Formula  Symmetry  Case  Theory  Remark  Result
(100) CuIrBa surface  C2/m, no. 12  slab thickness = 10.6 Å  r2SCAN meta-GGA  -  DOS near EF (about ±0.2 eV) 0.524 states/eV per atom
(110) Al2CuNiRu surface  I4mm, no. 107  slab thickness = 4.2 Å  HISS  -  DOS near EF (about ±0.2 eV) 0.351 states/eV per atom
NbTa2Hf2C5  I4/mmm, no. 139  -  HISS  -  DOS near EF (about ±0.2 eV) 0.234 states/eV per atom
(10-11) InZn2Ba4 surface  R-3m, no. 166  slab thickness = 9.8 Å  HISS  -  DOS near EF (about ±0.2 eV) 0.665 states/eV per atom
CoLaGeN  P4/nmm, no. 129  -  HSE06 hybrid DFT  -  DOS near EF (about ±0.2 eV) 0.280 states/eV per atom
(11-20) IrRu3 surface  P-6m2, no. 187  slab thickness = 8.1 Å  r2SCAN+SOC  -  DOS near EF (about ±0.2 eV) 1.347 states/eV per atom
(110) CrWV3 surface  C2/m, no. 12  slab thickness = 8.7 Å  SG4  -  DOS near EF (about ±0.2 eV) 1.120 states/eV per atom
Ru5Rh  C2/m  (100) surface, 14.1 Å film  DFT (PBEsol)  -  DOS near EF (about ±0.2 eV) 1.039 states/eV per atom
Hf3C2N  P-3m1, no. 164  -  r2SCAN+SOC  -  DOS near EF (about ±0.2 eV) 0.148 states/eV per atom
RhMn5  P-62m, no. 189  -  HSE06 hybrid DFT  -  DOS near EF (about ±0.2 eV) 0.842 states/eV per atom
(10-10) InCuCa surface  P-62m, no. 189  slab thickness = 6.4 Å  DFT (PBEsol)  doubtful  DOS near EF (about ±0.2 eV) 0.529 states/eV per atom
(0001) CuNi3Co2 surface  P-3m1, no. 164  slab thickness = 18.2 Å  SOGGA  -  DOS near EF (about ±0.2 eV) 1.264 states/eV per atom; degree of spin polarisation around EF -69.56 %; maximum spin magnetic moment on a single atom 1.714 μ_B
(100) CuY2Se surface  Cmcm, no. 63  slab thickness = 11.6 Å  DFT-LDA  -  DOS near EF (about ±0.2 eV) 0.790 states/eV per atom
(001) InCuAu surface  I4/mmm, no. 139  slab thickness = 20.4 Å  rMS-RPBEl  doubtful  DOS near EF (about ±0.2 eV) 0.335 states/eV per atom
MoPd2  R-3m  (0001) surface, 20.2 Å film  LDA (VWN)  -  DOS near EF (about ±0.2 eV) 1.103 states/eV per atom
Sn4Al  -  (001)-oriented film, roughly 13 angstroms thick  r2SCAN meta-GGA  doubtful  DOS near EF (about ±0.2 eV) 0.464 states/eV per atom